First-principles data

amorphous InGaZnO4 of low density (4.75 g/cm³), O atom (bonded to 2 In, 1 Ga and 1 Zn; 2.86 Å from the defect) at an O vacancy holding one H (charge +1; as H on metal; the missing O was bonded to 2 In and 1 Ga; nearest metals Ga at 1.8 Å, In at 2.3 Å, In at 2.4 Å, Ga at 3.3 Å and Zn at 3.4 Å) by DFT (r2SCAN) (remark: not checked against measurements; a learned potential made the glass; without the cell's charged background, about 0.2 eV higher per unit of positive charge; with the core hole its sign may differ) => initial-state O 1s binding-energy shift (relative to its element's mean in the defect-free film) 0.69 eV, initial-state O 1s binding-energy shift (relative to the same atom without the defect) 0.08 eV